Simulation summary

PW6B95-D3(BJ)//ωB97X-D3(BJ) run on gas-phase reaction Al(CH3)3 + cyclo[OSiH2OSiH2] → Al(OSiH2OSiH2CH3)(CH3)2, second reactant: a molecular model of a siloxane ring of two Si; surface modeled: silica (remark: not checked against measurements; the new group bends back onto the metal, which a surface may not allow) finished: reaction enthalpy at 298 K = -196.5 kJ/mol
ωB97M-V//ωB97X-D3(BJ) run on gas-phase abstraction pathway from RhCl(PF3)2 + CH3 to Rh(PF3)2 + CH3Cl (remark: this method missed its lab check on transition metals' reaction enthalpies) finished: reaction enthalpy at 298 K = -2.2 kJ/mol, Gibbs energy of reaction at 100 °C and 1 bar = -8.0 kJ/mol, Gibbs energy of reaction at 200 °C and 1 bar = -9.5 kJ/mol, Gibbs energy of reaction at 300 °C and 1 bar = -10.9 kJ/mol, Gibbs energy of reaction at 400 °C and 1 bar = -12.1 kJ/mol
ωB97M(2)//PBE0-D3(BJ) run on gas-phase reaction NiO → Ni + O (remark: not checked against measurements; a ground state's spin is unsure) finished: reaction enthalpy at 298 K = 437.8 kJ/mol
rev-vdW-DF2//PBE0-D3(BJ) run on gas-phase reaction Ta((CH3)3CN)(N(CH3)2)3 → Ta((CH3)3CN)(N(CH3)2)2 + N(CH3)2 (remark: not checked against measurements) finished: reaction enthalpy at 298 K = 370.6 kJ/mol
PW6B95-D3(BJ)//ωB97X-D3(BJ) run on gas-phase insertion pathway from TaF5 + SiH2 to Ta(SiH2F)F4 (remark: the same calculation in ωB97M-V missed its lab check on transition metals' reaction enthalpies) finished: reaction enthalpy at 298 K = -179.2 kJ/mol
CCSD(T)//ωB97X-D3(BJ) run on gas-phase silyl group transfer between SiH2Cl2 and SiH4 producing SiH3SiH2Cl and HCl (remark: not checked against measurements) finished: reaction enthalpy at 298 K = 96.6 kJ/mol
ωB97M-V//ωB97X-D3(BJ) run on gas-phase protolysis Ru(EtCp)2 + HCl → Ru(EtCp)Cl + EtCpH, EtCpH: 1-ethylcyclopentadiene (remark: this method missed its lab check on transition metals' reaction enthalpies) finished: reaction enthalpy at 298 K = 193.9 kJ/mol, Gibbs energy of reaction at 100 °C and 1 bar = 166.0 kJ/mol, Gibbs energy of reaction at 200 °C and 1 bar = 158.8 kJ/mol, Gibbs energy of reaction at 300 °C and 1 bar = 151.9 kJ/mol, Gibbs energy of reaction at 400 °C and 1 bar = 145.1 kJ/mol
ωB97M-V//PBE0-D3(BJ) run on gas-phase reaction cyclo[C(CHCH3)CHCHCHCH] → cyclo[C(CHCH2)CHCHCHCH] + H finished: reaction enthalpy at 298 K = 330.6 kJ/mol
PBE0-D3(BJ)//ωB97X-D3(BJ) run on gas-phase oxidative addition RhCp + HCl → RhHCpCl (remark: the same calculation in ωB97M-V missed its lab check on transition metals' reaction enthalpies) finished: reaction enthalpy at 298 K = -185.6 kJ/mol
ωB97M-V//PBE0-D3(BJ) run on gas-phase reaction SiH3(SiMe3) → SiH2 + SiHMe3 finished: reaction enthalpy at 298 K = 214.1 kJ/mol, Gibbs energy of reaction at 298 K and 1 bar = 170 kJ/mol, Gibbs energy of reaction at 500 K and 1 bar = 140 kJ/mol, Gibbs energy of reaction at 700 K and 1 bar = 110 kJ/mol
r²SCAN-D4//ωB97X-D3(BJ) run on oxidative addition reaction RhCl(PF3)2 + SiH2Cl2 → RhH(SiHCl2)Cl(PF3)2 in the gas phase (remark: the same calculation in ωB97M-V missed its lab check on transition metals' reaction enthalpies) finished: reaction enthalpy at 298 K = -104.7 kJ/mol
rev-vdW-DF2//PBE0-D3(BJ) run on gas-phase reaction CHCCCH → CHCCC + H finished: reaction enthalpy at 298 K = 531.0 kJ/mol
r²SCAN-D4//ωB97X-D3(BJ) run on gas-phase addition pathway from MoO2I2 + NH3 to Mo(NH2O)(OH)I2 (remark: not checked against measurements) finished: reaction enthalpy at 298 K = 212.7 kJ/mol
PBE0-D3(BJ) run on gas-phase reaction PH2(NEtMe) → PH + HNEtMe (remark: not checked against measurements) finished: reaction enthalpy at 298 K = 204.6 kJ/mol, reaction entropy at 298 K and 1 bar = 155 J/(mol K)
r²SCAN-D4//ωB97X-D3(BJ) run on gas-phase reaction HfI4 + SiH3OH → Hf(OSiH3)I3 + HI, second reactant: a molecular model of a lone silanol, in its smallest model; surface modeled: silica (remark: not checked against measurements) finished: reaction enthalpy at 298 K = -32.7 kJ/mol
ωB97M-V//PBE0-D3(BJ) run on the gas-phase reaction AlH2(MeCp) → AlH(MeCp) + H (remark: not checked against measurements) finished: reaction enthalpy at 298 K = 341.8 kJ/mol
ωB97M(2)//PBE0-D3(BJ) run on gas-phase reaction SiCl3N(CH3)2 → SiCl3NCH3 + CH3 finished: reaction enthalpy at 298 K = 373.4 kJ/mol
ωB97M-V//PBE0-D3(BJ) run on the gas-phase reaction TiCl4 + SiH4 → TiHCl3 + SiH3Cl (remark: not checked against measurements) finished: reaction enthalpy at 298 K = 77.1 kJ/mol, Gibbs energy of reaction at 298 K and 1 bar = 68 kJ/mol, Gibbs energy of reaction at 500 K and 1 bar = 61 kJ/mol, Gibbs energy of reaction at 700 K and 1 bar = 55 kJ/mol
CCSD(T)//PBE0-D3(BJ) run on gas-phase reaction Rh(EtCp)(cod) → Rh(EtCp) + cod, cod: 1,5-cyclooctadiene (remark: not checked against measurements) finished: reaction enthalpy at 298 K = 394.4 kJ/mol
ωB97M-V//ωB97X-D3(BJ) run on reaction of TaI5 with HCl to form TaClI4 and HI in the gas phase (remark: this method missed its lab check on transition metals' reaction enthalpies) finished: reaction enthalpy at 298 K = -20.8 kJ/mol, Gibbs energy of reaction at 100 °C and 1 bar = -25.3 kJ/mol, Gibbs energy of reaction at 200 °C and 1 bar = -26.8 kJ/mol, Gibbs energy of reaction at 300 °C and 1 bar = -28.5 kJ/mol, Gibbs energy of reaction at 400 °C and 1 bar = -30.2 kJ/mol
PBE0-D3(BJ)//ωB97X-D3(BJ) run on the gas-phase reaction Si(CH3)3(NHSi(CH3)3) + Si(O)(OSiH3)2 → Si(CH3)3(NHSi(OSiH3)2(OSi(CH3)3)), second reactant: a molecular model of a silanone, which is an Si=O; surface modeled: silica (remark: not checked against measurements) finished: reaction enthalpy at 298 K = -341.6 kJ/mol
ωB97M(2)//PBE0-D3(BJ) run on gas-phase reaction GaH3 + H2O → GaH2(OH) + H2 (remark: not checked against measurements) finished: reaction enthalpy at 298 K = -56.5 kJ/mol
r²SCAN-D4//ωB97X-D3(BJ) run on the gas-phase protolysis Al(C2H5)3 + HCl → Al(C2H5)2Cl + C2H6 finished: reaction enthalpy at 298 K = -188.3 kJ/mol
RPBE//PBE0-D3(BJ) run on gas-phase reaction SiI(CH3)3 → Si(CH2)(CH3)2 + HI (remark: not checked against measurements) finished: reaction enthalpy at 298 K = 271.5 kJ/mol